hexagonal hafnium diboride in P6/mmm, Ag at the B position
functional: RPBE on r2SCAN geometries
remark: not checked against measurements; may not be converged with the cell's size
solution energy of Ag relative to bulk Ag and bulk B: 5.86 eV

cubic Y2O3 in Ia-3, Ge on Y's site next to N on O's site, charge -1, spin 1/2, on the Y site with 6 O at a mean 2.28 Å, about C1 symmetry, nucleus: O with 3 Y at 2.19 to 2.20 Å, 2.9 Å from the atom with the most spin
functional: HSE06
remark: this charge is never the stable one
isotropic ¹⁷O HFCC: -23.3 MHz
anisotropic ¹⁷O hyperfine coupling constant b (A∥ = a + 2b): -4.99 MHz
oxygen-17 quadrupole coupling constant (QCC): -0.58 MHz
η: 0.76
net spin within the atom's Voronoi cell: 0.042 electrons
l = 0 projected spin population in the atom's PAW sphere: 0.003 electrons

amorphous Si2N2O, reaction Si-N + H2S → Si-SH + H-N of one molecule with one Si-N bond, at one 1.87 Å bond picked for a low transition state and for a low product, with the attacked Si bonded to 1 O and 3 N, and the leaving N to 3 Si at angles of 89° and 153° to the bond, with the molecule beside it, before it reacts
functional: r2SCAN+rVV10
remark: a learned potential made the glass
distance of the departing nitrogen atom from the attacked silicon atom: 1.88 Å
Si···S separation of the attacked centre and the guest molecule's S: 3.82 Å
distance of the transferred hydrogen atom from the molecule's sulfur atom: 1.33 Å
internuclear distance r from the migrating H to the leaving-group N: 3.98 Å

Ru(0001), with a quarter layer of O in hcp hollows (2×2), C atom (bonded to 3 H and C; one of 6 alike) of intact adsorbed SiH2(NHtBu)2, coverage 0.57 per nm²
functional: PBEsol ΔSCF on r2SCAN+rVV10 geometries
remark: its lab check passed, but had no case like this; at best metastable, as a reacted form is lower
C 1s binding energy (referenced to the Fermi level, calibrated to one measured line): 284.27 eV

amorphous Ga2O3, Ga atom (bonded to 4 O; 2.82 Å from the defect) at interstitial H (charge -1; as H on metal; nearest metals Ga at 1.5 Å, Ga at 2.2 Å, Ga at 2.7 Å, Ga at 2.8 Å and Ga at 2.9 Å)
functional: r2SCAN
remark: not checked against measurements; a learned potential made the glass; usually not the lowest form at this charge; without the cell's charged background, about 0.2 eV higher per unit of positive charge; with the core hole its sign may differ
ΔE_B(Ga 1s, initial state) with respect to the pristine-film Ga average: 0.39 eV
ΔE_B(Ga 1s, initial state) with respect to the same site in the defect-free cell: -0.07 eV

bare GaP(110), reaction Be (adatom) + Ga (top layer) → Be (top layer) + Ga (adatom) (an adatom's exchange into the top layer), A = 1.25 nm² per surface cell
functional: transition-state theory on r2SCAN+rVV10
remark: not checked against measurements
log10 of the rate constant in s⁻¹ at 400 °C: 9.5
log10 of the rate constant in s⁻¹ at 550 °C: 10.1
log10 of the rate constant in s⁻¹ at 700 °C: 10.5

SiO2/4H-SiC(11-20) interface with one nearby Si atom replaced by C, 0.6 Å from interface 2 in a-SiO2, coordinated by 1 C and 3 O
functional: TASK
remark: one site in one model; a metastable level in HSE06; the same calculation in HSE06 missed its lab check
position of the +2/+1 charge transition level relative to the valence-band maximum of 4H-SiC: 0.09 eV
position of the +1/0 charge transition level relative to the valence-band maximum of 4H-SiC: 0.06 eV

reaction Ni(iPr-amd)2* → Ni(iPr-amd)* + iPr-amd* on Al/Ni-terminated NiAl(110) precovered with 8.5 H per nm², 1.64 nm² cell, iPr-amd: N,N'-diisopropylacetamidinate
functional: optB88-vdW//rev-vdW-DF2
remark: the same calculation in rev-vdW-DF2 missed its lab check on clean surfaces' barriers; the barrier may be far too high, as the path may not begin at the reactant's lowest pose; the surface itself rearranges; the clean surface was searched harder than the layer; DFT didn't follow the whole path; it binds differently on the clean surface
transition-state destabilisation relative to the clean surface, both energies referenced to the gas (positive = less stable): 0.77 eV

hydroxylated α-cristobalite SiO2(101) (single silanols, 4.9 OH/nm²), surface O atom (bonded to Si, and to Ti of the adsorbate; 0.3 Å below the adsorbate-free surface's top heavy atom) beside the adsorbed product of the step O-SiMe3* + Ti(OiPr)4 → O-Ti(OiPr)3* + SiMe3(OiPr) (earlier: SiMe3(NMe2) binds at O-H and loses NMe2 as HNMe2), coverage 0.61 × 10¹⁴ cm⁻²
functional: PBEsol ΔSCF on r2SCAN+rVV10 geometries
remark: its lab check passed, but had no case like this; the product may have lower forms
O 1s BE (vs. E_vac of the adsorbate-free surface, one-point calibration to experiment): 536.90 eV
O 1s core-level shift with respect to the substrate line: -1.04 eV

tetragonal ZnMgSe2 in P-4m2, P at the Zn position, atomically ordered alloy
functional: r2SCAN+rVV10
Bader charge on P for defect charge state q = +3: 0.58 e
Bader charge on P for defect charge state q = +2: 0.51 e
Bader charge on P for defect charge state q = +1: 0.50 e
Bader charge on P for defect charge state q = 0: 0.20 e
Bader charge on P for defect charge state q = -1: -0.16 e
Bader charge on P for defect charge state q = -2: -0.68 e

additional H atom in a-Cu60Zr40, single-cell result, rate-determining transition state of the easiest path percolating through the periodic cell, local environment Cu 1.67, Zr 2.07, Zr 2.14, Zr 2.33 Å, without zero-point energy
functional: r2SCAN
remark: this method missed its lab check on diffusion barriers; for H in metallic glasses such barriers are mostly above the measured ones; a learned potential made the glass
activation energy for permeation per atom relative to H2 gas: -0.11 eV
activation energy for diffusion: 0.81 eV

gaseous MoO2Cl, name: chlorodioxomolybdenum
functional: G0W0@ωB97X-D3(BJ)//ωB97X-D3(BJ)
remark: not checked against measurements
binding energy of occupied level 1 counted down from the HOMO, degenerate levels counted once: 9.7 eV
binding energy of occupied level 2 counted down from the HOMO, degenerate levels counted once: 12.0 eV
binding energy of occupied level 3 counted down from the HOMO, degenerate levels counted once: 12.4 eV
binding energy of occupied level 4 counted down from the HOMO, degenerate levels counted once: 12.5 eV
binding energy of occupied level 5 counted down from the HOMO, degenerate levels counted once: 12.9 eV
binding energy of occupied level 6 counted down from the HOMO, degenerate levels counted once: 13.7 eV

rhombohedral perovskite lanthanum aluminum oxide, C at the La position
functional: HSE06
remark: r2SCAN misplaces the host's 4f levels; the host's gap may be too narrow; this method missed its lab check
(−1/+1) defect level above the top of the valence band: 3.28 eV
(−1/+1) defect level below the bottom of the conduction band: 2.20 eV
(−2/−1) defect level above the top of the valence band: 4.48 eV
(−2/−1) defect level below the bottom of the conduction band: 1.00 eV

2H-aluminium nitride, complex of Zn at the Al position and a vacancy on the N sublattice, spin-polarized, total moment 0 μB at charge state +2 and 1 μB at charge state +1
functional: HISS
remark: such values missed their lab check
photon energy of vertical emission on electron capture at charge +2, if radiative: 3.43 eV
vertical photoionization energy for electron emission from charge state +1: 5.96 eV
E_em for hole capture at q = +1 (vertical, if radiative): 0.65 eV
E_abs for hole photoemission to the valence band from q = +2 (vertical): 3.18 eV

La-substituted m-phase HfO2 (P21/c) with a La cation fraction of 6.25% and a compensating O-vacancy fraction of 1.56%, film constrained in plane to the (001) net of the polar phase, biaxially strained by +3%, own lowest-energy orientation, alloy modeled by one Hf30La2O63 SQS
functional: LDA
remark: not checked against measurements
energy relative to the polar orthorhombic Pca2_1 film: -83.3 meV per formula unit

substitutional Cl on the O site in amorphous Ga-Zn-O (Ga:Zn = 5:1)
functional: r2SCAN
remark: a learned potential made the glass; not checked against measurements
standard deviation over sites of the reaction energy for filling the O vacancy from ½Cl2 (charge 0 when empty, +1 when filled, Fermi level at the CBM): 0.65 eV